Task: estimate the a learned potential, in random cells that it relaxed and DFT didn't result for tetragonal BaIn2Al2 (#139) (pair: Al In).
Answer: E_ord (MLIP energies, cells relaxed with the MLIP and not DFT) 8 meV per atom